| Crystal | Case | Theory | Se-Br distance [Å] |
|---|---|---|---|
| gaseous SeBr | name: selenium monobromide | ωB97X-D3(BJ) | 2.257 |